Computed values

Task: estimate the HSE result for O vacancy near the amorphous Al2O3/amorphous InGaZnO4 interface (1.2 Å into the amorphous Al2O3 from interface 1, at a site bonded to 2 Al + 1 Ga) (remark: one site in one model; a metastable level; includes a wider rearrangement of the stack; not converged with the cell's size; this method missed its lab check; includes rebonding).
Answer: ε_vert(0→+1) − E_VBM(a-InGaZnO4) 0.68 eV, energy gained by relaxing the defect in charge state +1 from the geometry of charge state 0 1.69 eV and ΔQ (+1/0) 4.3 amu^½ Å